First-principles data

formula, case, functional, remark, result
"interstitial metal atom, Ta, in organosilicate low-k dielectric (SiCOH) with [CH3]/[Si] = 2/3", "charge 0, mean over cells' lowest sites", r²SCAN, the glass is a bond-switching model, Bader charge of Ta 2.02 e; net spin moment 1 μB
"single Ta atom on suspended pristine single-layer 1H-WSe2, 6% biaxial tension applied", where it lands, r²SCAN+rVV10, -, Bader charge of Ta 0.84 e; shortest Ta-Se distance 2.60 Å; shortest Ta-W distance 3.01 Å
"TaN(100) (cubic, clean, distorted)", "surface Ta atom (bonded to 5 N, and to O of the adsorbate; 0.2 Å below the adsorbate-free surface's top heavy atom) beside intact adsorbed MoOCl4, coverage 0.65 per nm²", r²SCAN on r²SCAN+rVV10 geometries, "the thin slab distorts; the surface is metastable, as it has a lower form; partly dissociated, with a bond stretched by over 18%; at best metastable, as a reacted form is lower", "Bader charge of Ta (ground state) 2.14 e; Bader charge of Ta (with the core hole, counting its charge) 1.76 e"
bare Ta(110), "surface Ta atom (bonded to H and 10 Ta, and to Si of the adsorbate; 0.1 Å above the adsorbate-free surface's top heavy atom; Ta-Ta 2.75 to 3.60 Å, Ta-adsorbate Si 2.50 Å) beside reacted SiH3(NiPr2) (split into C6H14NSi (on Ta) and 3 × H (on Ta)), coverage 0.81 per nm²", r²SCAN on r²SCAN+rVV10 geometries, other products may be lower, "Bader charge of Ta (ground state) 0.31 e; Bader charge of Ta (with the core hole, counting its charge) -0.47 e"